First-principles data

As3Se2S in P-3m1 was studied in r²SCAN with spin-orbit coupling, where its inversion energy by r2SCAN (negative if inverted) equals -0.14 eV.
Ge5Te6 in R-3m was studied in r²SCAN with spin-orbit coupling, where its inversion energy by r2SCAN (negative if inverted) equals -0.38 eV.
Sc$_{2}$NH in #156 was studied in r²SCAN with spin-orbit coupling, where its inversion energy by r2SCAN (negative if inverted) equals -0.05 eV.
La7PBr12 in R-3 was studied in r²SCAN with spin-orbit coupling, where its inversion energy by r2SCAN (negative if inverted) equals 0.06 eV.
Within r²SCAN with spin-orbit coupling, CdIn$_{4}$Sb$_{4}$S in #82 is found to have an inversion energy by r2SCAN (negative if inverted) of 0.12 eV.
Ni$_{4}$Au$_{2}$Si$_{7}$ in #12 was studied in r²SCAN with spin-orbit coupling, where its inversion energy by r2SCAN (negative if inverted) equals -0.39 eV.
Within r²SCAN with spin-orbit coupling, rhombohedral Sb2Te3 in R-3m is found to have an inversion energy by r2SCAN (negative if inverted) of -0.05 eV.
Within r²SCAN with spin-orbit coupling, Ca$_{3}$Ga$_{2}$Si$_{2}$ in #71 is found to have an inversion energy by r2SCAN (negative if inverted) of -0.89 eV.
In$_{2}$GeSe in #122 was studied in r²SCAN with spin-orbit coupling, where its inversion energy by r2SCAN (negative if inverted) equals 0.17 eV.
AcAs in #225 was studied in r²SCAN with spin-orbit coupling, where its inversion energy by r2SCAN (negative if inverted) equals 0.26 eV.
Within r²SCAN with spin-orbit coupling, Bi4SnTe7 in P-3m1 is found to have an inversion energy by r2SCAN (negative if inverted) of -0.27 eV.
HfMo$_{2}$ in #194 was studied in r²SCAN with spin-orbit coupling, where its inversion energy by r2SCAN (negative if inverted) equals -0.92 eV.
Ca$_{3}$Mg$_{4}$Sn$_{4}$ in #71 was studied in r²SCAN with spin-orbit coupling, where its inversion energy by r2SCAN (negative if inverted) equals -0.32 eV.
Within r²SCAN with spin-orbit coupling, Pb$_{3}$SnTe$_{4}$ in #221 is found to have an inversion energy by r2SCAN (negative if inverted) of -0.51 eV.
Within r²SCAN with spin-orbit coupling, In$_{2}$GeTe in #122 is found to have an inversion energy by r2SCAN (negative if inverted) of 0.17 eV.